Calculated properties

Compound; Case; Functional; Remark; Result
Ga vacancy near the interface of Al2O3 on GaN(0001); 1.6 Å into the GaN from interface 2, the N face, (000-1), of GaN against Al2O3, at a site bonded to 4 N; HISS; "one site in one model; a metastable level in HSE06; the same calculation in HSE06 missed its lab check"; E(0/-1) − E_V, with E_V of GaN 1.77 eV
near-interface N dangling bond with three Ga back bonds for Si3N4 on polar-oriented GaN; 1.0 Å into the GaN from interface 2, the N face, (000-1), of GaN against Si3N4; TASK; "one site in one model; a metastable level in HSE06; the defect moves or rebonds away from this site; a nearby site is lower; a lower state of another sort isn't counted; the same calculation in HSE06 failed its lab check on Si and SiC"; "E(+1/0) − E_V, with E_V of GaN 1.07 eV; E(0/-1) − E_V, with E_V of GaN 0.54 eV"
O vacancy with added H near the interface of SiO2 on the polar faces of GaN; 0.7 Å into the amorphous SiO2 from interface 1, the Ga face, (0001), of GaN against SiO2; TASK; "one site in one model; a metastable level in HSE06; includes a wider rearrangement of the stack; the same calculation in HSE06 missed its lab check"; E(0/-1) − E_V, with E_V of GaN 1.98 eV
interstitial H near the interface of pseudomorphic Al0.25Ga0.75N on GaN(0001); 0.1 Å into the Al0.25Ga0.75N from interface 2, the N face, (000-1), of GaN against Al0.25Ga0.75N, bonded to 1 Ga + 1 N at charge +1, bonded to 1 Al + 2 Ga at charge -1; HISS; "one site in one model; one charge is only metastable; the same calculation in HSE06 missed its lab check"; E(+1/0) − E_V, with E_V of GaN 4.20 eV
O vacancy close to the GaN(0001)/HfO2 interface; 2.5 Å into the amorphous HfO2 from interface 1, the Ga face, (0001), of GaN against HfO2, at a site bonded to 3 Hf; TASK; "one site in one model; one charge is only metastable; a lower structure may be missing; the same calculation in HSE06 missed its lab check"; E(+2/+1) − E_V, with E_V of GaN 3.57 eV